Calculated properties

mBEEF gives CaPPt (space group P6$_3$/mmc, no. 194) an electronic density of states near the Fermi level (within about 0.2 eV) of 0.467 states/eV per atom. HSE06 gives BaCaLi$_2$P$_2$ (space group C2/m, no. 12) a calculated bandgap of 1.29 eV. r2SCAN predicts that substitutional Ti on the W site in Rh$_3$W (space group P6$_3$/mmc, no. 194) (site fraction 1/6) has a substitution energy of -1.89 eV. PBEsol gives a neutral vacant Sb site (next to 4 Ag and 2 Sn) in AgSb$_5$Sn$_4$ (space group I4/mmm, no. 139) (supercell size: 50 atoms, reference: pure elements) a ΔE$_f$ of 0.34 eV.